DFT results

Calculations on Na₄Si₃Ge (Pmm2) ((010) biaxial strain, ε_∥ = +1%, ε_⊥ = 0) with r2SCAN-L yield a density of states N(E) averaged over approximately E_F ± 0.2 eV of 0.279 states/eV per atom. With PBEsol, we obtain for Mg6AgGa2 (P-62m) a density of states N(E) averaged over approximately E_F ± 0.2 eV of 0.375 states/eV per atom. With LDA, we obtain for Hf₂Zr₂C₃O (R3̄m) (at 15 gigapascals) a density of states N(E) averaged over approximately E_F ± 0.2 eV of 0.293 states/eV per atom. With r2SCAN, we obtain for Ca₂LaPt₂PdGe₃ (Amm2) a density of states N(E) averaged over approximately E_F ± 0.2 eV of 0.482 states/eV per atom, a Voigt–Reuss–Hill shear modulus of 37.61 GPa, a Young's modulus E in the Hill approximation of 99.32 GPa, a VRH Poisson's ratio of 0.321, a longitudinal wave speed c_L in a polycrystal of 4.092 km/s and a transverse elastic wave velocity in the polycrystal of 2.104 km/s. Calculations on Au2Ag2Ga (P4/mbm) (-3% uniaxial strain along [110]) with AM05 yield a density of states N(E) averaged over approximately E_F ± 0.2 eV of 0.322 states/eV per atom. Calculations on TiTaIrCo5 (Pmm2) with OFR2 yield a density of states N(E) averaged over approximately E_F ± 0.2 eV of 0.890 states/eV per atom. Calculations on Sc₃CoPb₃Ge₂ (P6̄2m) (at the lattice parameters of Sc₃CoGa₃Ge₂) with r2SCAN yield a density of states N(E) averaged over approximately E_F ± 0.2 eV of 0.554 states/eV per atom, a C11 of 183.5 GPa, a C12 of 352.8 GPa, a C13 of 129.5 GPa, a C33 of 245.3 GPa and a C44 of 43.98 GPa. Calculations on PtCuF₄ (Immm) (uniaxial [100] strain of +1.5%) with r2SCAN+D3(BJ) yield a density of states N(E) averaged over approximately E_F ± 0.2 eV of 0.262 states/eV per atom, a degree of spin polarisation around E_F of -80.53 % and a highest spin magnetic moment among all atomic sites of 0.584 Bohr magnetons. Calculations on Mg4IrPtAl2 (P-6m2) (-1% biaxial strain in the (0001) plane) with SCAN+rVV10 yield a density of states N(E) averaged over approximately E_F ± 0.2 eV of 0.386 states/eV per atom, a strain energy E_s of 2.617 meV/atom and a mean in-plane normal stress in the tension-positive convention of -2.715 GPa. With TM, we obtain for MgCo₂B₂ (I4/mmm) a density of states N(E) averaged over approximately E_F ± 0.2 eV of 0.294 states/eV per atom. With WC, we obtain for ZnSe (P6₃/mmc) a density of states N(E) averaged over approximately E_F ± 0.2 eV of 0.160 states/eV per atom and a Fermi-surface average of v_F of 3.510 10⁵ m/s. Calculations on Na₃RhO₄ (I4/mmm) with r2SCAN yield a density of states N(E) averaged over approximately E_F ± 0.2 eV of 0.437 states/eV per atom, a degree of spin polarisation around E_F of 92.96 % and a highest spin magnetic moment among all atomic sites of 0.988 Bohr magnetons. With HSE06, we obtain for Nb5MnIr4 (P4/mmm) a density of states N(E) averaged over approximately E_F ± 0.2 eV of 0.505 states/eV per atom. Calculations on WCo2 (Fd-3m) (no spin) with PBEsol yield a density of states N(E) averaged over approximately E_F ± 0.2 eV of 1.653 states/eV per atom and an energy relative to the ferromagnetically initialized state of 0.26 meV per Co atom. With LDA, we obtain for TiPdGe (P6̄m2) a density of states N(E) averaged over approximately E_F ± 0.2 eV of 0.554 states/eV per atom, a Fermi-surface average of v_F of 3.377 10⁵ m/s and a ΔE relative to Pnma of 68.73 meV/atom. Calculations on cubic BaVO₃ (uniaxial [111] strain of +3%) with WC yield a density of states N(E) averaged over approximately E_F ± 0.2 eV of 0.355 states/eV per atom, a strain energy E_s of 10.47 meV/atom and a uniaxial tensile stress (negative in compression) of 9.326 GPa.